Simulation summary

wz-AlN with a cation-site B concentration of 4.17%, (0001) film, +1% biaxial strain, one Al₄₆B₂N₄₈ SQS / r2SCAN meta-GGA (remark: not checked against measurements) / static relative permittivity εr normal to c at constant strain 8.24 / ε∥(0) for E ∥ c at fixed strain 9.51
wurtzite AlN with B on 8.33% of the cation sites and Lu on 8.33% of the cation sites, stress-free, one quasi-random Al40B4Lu4N48 cell / DFT-LDA / static relative permittivity εr normal to c at constant strain 9.17 / ε∥(0) for E ∥ c at fixed strain 10.79
Mg and Ti co-doped wurtzite GaN (25% and 25% of cation sites, respectively), 0 GPa, Ga₂₄Mg₁₂Ti₁₂N₄₈ quasirandom supercell, single configuration / DFT (PBEsol) (remark: not checked against measurements) / static relative permittivity εr normal to c at constant strain 11.75 / ε∥(0) for E ∥ c at fixed strain 13.71
wurtzite AlN with Dy on 25% of the cation sites, stress-free, one quasi-random Al36Dy12N48 cell / r2SCAN meta-GGA / static relative permittivity εr normal to c at constant strain 9.79 / ε∥(0) for E ∥ c at fixed strain 12.28